- Ir5Ge7 (I4mm), neutral Ir-on-Ge antisite defect (site 3 of 3), 36-atom cell, Ge-rich: PBEsol formation energy 2.50 eV
- Mg2NiAg (Fm-3m), neutral vacancy on the Ag sublattice, 32-atom cell: MS-PBEl density of states within about 0.4 eV of the Fermi level 0.433 states/eV per atom
- (001) Mo2C surface (Pnnm), 10.5 Å film: PBEsol calculated band gap 0.00 eV; vs experiment: bulk Mo2C (phase not stated): band gap = 0 eV (a metal, no gap)
- (110) MnP-type PdSn surface, 6.6 Å film: r²SCAN+SOC work function 4.43 eV
- LiFeHfTiO6 (R3): HSE06 elastic Debye temperature 500.1 K
- V9ZnSi17 (C2): r2SCAN lattice constant a 13.46 Å, lattice constant b 7.867 Å, lattice constant c 7.806 Å
- Mo2Pd3 (I4/mmm): PBEsol lowest optical phonon at the zone centre (negative if imaginary) 92.31 cm⁻¹
- (100) CaIrSn surface (P4/nmm), 11.0 Å film: PBEsol work function 3.46 eV
- MgHg4Te5 (R3m): SevenNet-l3i5 (machine-learned potential) bulk modulus 33 GPa
- Ta2WCu (P4/mmm), (110) surface, 4.6 Å film: HSE06 (remark: doubtful: it includes the strain energy of another functional's geometry) surface energy 2.56 J/m²
- TaNb2W5 (Cmcm): PET-OMat-S (machine-learned potential) formation energy -0.06 eV per atom
- Mo4S5Se2Te (Pm), sheet, 3 layers: r²SCAN+D3(BJ)-ATM+SOC electron effective mass 0.49 electron masses
- bixbyite Y2O3, Pb at the Y position (site 1 of 2), 1 in 16: r²SCAN+rVV10 substitution energy 7.74 eV
- (11-20) Ba2PI surface (R-3m), 9.4 Å film: HSE12+SOC electron affinity 1.44 eV
- Ba3SrBi2S (Immm): r2SCAN formation energy -1.48 eV per atom
- Rh3NiAl6 (P3m1), neutral vacancy on the Rh sublattice (site 2 of 3), 30-atom cell, from the pure elements: PET-OMat-S (machine-learned potential) formation energy 2.33 eV